First-principles data

When NaGe3P3 [Pmc21] (-3% biaxial strain in the (001) plane) is calculated with DFT-PBE, the CBM effective mass is 0.37 mₑ.
When ZnCuMn₂ [No. 123] is calculated with PET-OMat-S (machine-learned potential) (remark: not the ground state), the lowest optical phonon frequency at Γ (imaginary shown as negative) is 152.6 cm^-1.
When Zn₂CdMgO₄ [No. 156] (at 16 GPa) is calculated with DFT (LDA), the volumetric strain is -9.062 %.
When Ga₆Fe₆Zr [No. 71] is calculated with DFT-PBE, the net magnetic moment μ is 0.8 Bohr magnetons per atom.
When Ge₂SiN₄ [No. 11] is calculated with DFT-PBEsol, the lattice constant a is 7.913 Å, the unit-cell edge length b is 3.035 Å, the length of lattice vector c is 7.944 Å, the calculated density is 4.588 g/cm3, the mean nearest-neighbour (NN) spacing is 1.784 Å and the lattice parameter β (conventional cell) is 119.5 degrees.
We ran DFT-PBEsol on LiNbO3-type ZnSnO3 [R3c] and found that its V/N is 11 Å³/atom.
When HfTiC2 [Pmmn] (+2.25% biaxial strain in the (010) plane) is calculated with DFT-PBE, the lattice constant a is 3.258 Å, the unit-cell edge length b is 4.483 Å, the length of lattice vector c is 6.504 Å, the calculated density is 8.752 g/cm3, the mean nearest-neighbour (NN) spacing is 2.240 Å and the shortest bond length from C to its first coordination sphere is 2.238 Å.
When In3Ga2P4As [R3m] (at 2 GPa) is calculated with DFT-PBEsol, the V/N is 23 Å³/atom.
When Ta₂AgLaO₇ [No. 119] (-2% uniaxial strain along [110]) is calculated with DFT-PBE, the V/N is 15 Å³/atom.
When LiICl₂ [No. 166] is calculated with MACE-MPA-0 (machine-learned potential) (remark: without LO-TO splitting), the ω_max(Γ) is 437 cm^-1.
When MoNbSe₃Te [No. 156] (+2% biaxial strain in the (0001) plane, other dimensions held) is calculated with rev-vdW-DF2, the density of states within about 0.2 eV of the Fermi energy is 0.568 states/eV per atom, the total energy per atom referenced to zero strain is 9.045 meV atom⁻¹ and the average in-plane stress (σxx + σyy)/2 (tensile > 0) is 3.369 GPa.
We ran HSE06@PBE on Sr2AlTaO6 [P4/mmm] (+2% biaxial strain in the (001) plane) and found that its calculated direct band gap is 3.469 eV.
We ran HSEsol on a nanosheet of MoSSe (remark: doubtful) and found that its ionisation energy is 6.5 eV.
We ran DFT-PBEsol on wurtzite magnesium selenide and found that its V/N is 26 Å³/atom.
When tin(IV) bromide (SnBr₄) [No. 14] is calculated with HSE06@PBE, the calculated energy band gap is 3.7 eV.
When Pt₂V₃Re₃ [No. 187] is calculated with DFT-PBEsol, the V/N is 14 Å³/atom.
When Pt2HfSi [P21/m] is calculated with DFT-PBEsol, the density of states within about 0.2 eV of the Fermi energy is 0.424 states/eV per atom.
When TiCoGd₂O₆ [No. 225] is calculated with DFT-PBEsol, the calculated energy band gap is 0.0 eV.
We ran DFT-PBEsol on CdBeSeTe [No. 156] and found that its calculated density is 5.450 g/cm3, its mean nearest-neighbour (NN) spacing is 2.380 Å, its lattice constant a is 4.106 Å, its length of lattice vector c is 6.844 Å and its mean bond length between the Be site and its 4 nearest neighbours is 2.423 Å.
When GeSi₂O₆ [No. 5] (+2.4% uniaxial strain along [001]) is calculated with DFT-PBE, the CBM effective mass is 0.53 mₑ.
As measured, CdCl2 (phase not stated) has a band gap of 6.7 eV (35 K, approximate, onset of interband transition above exciton peak, reflectance). When cadmium chloride (CdCl₂) [No. 137] is calculated with GW (G0W0@PBE), the calculated energy band gap is 4.7 eV.
We ran DFT-PBEsol on Al₅GaN₃P₃ [No. 8] and found that its formation energy per atom is -0.7 eV/atom.
When ordered Sn₀.₅Ge₀.₁₂₅Si₀.₃₇₅ [No. 160] (+0.5% biaxial strain in the (0001) plane) is calculated with PET-OMat-S (machine-learned potential), the V/N is 28 Å³/atom.
We ran DFT (LDA) on SnCa₆GeO₂ [No. 123] and found that its V/N is 21 Å³/atom.